Calculated properties

titanium niobium arsenide Ti<sub>3</sub>NbAs<sub>2</sub> (Immm) by DFT (r2SCAN) -> E<sub>form</sub> -0.9 eV per atom
Mo-Re compound Mo<sub>5</sub>Re<sub>3</sub> (P-4m2) by PBEsol with the coupling to phonons -> electronic specific heat coefficient γ 39.02 mJ/(mol K²)
Li-Ni-Al compound LiNi<sub>3</sub>Al<sub>4</sub> (P4/mmm) by DFT (r2SCAN) -> lowest principal resistivity ρ<sub>min</sub> at 300 K (phonon scattering only) 8.92 micro-ohm cm, maximum-to-minimum directional resistivity ratio 1.61, phonon-limited resistivity at 77 K from the Ziman formula (r2SCAN) 1.45 micro-ohm cm, phonon-limited temperature coefficient of resistivity α (r2SCAN, 300 K) 0.375 % per K, Drude mean free time of electrons at 300 K from the r2SCAN functional 14.2 fs, ħω_p (r²SCAN) 5.80 eV
PbO (Ibam) by DFT (r2SCAN) -> magnetic moment 0.0 μB/atom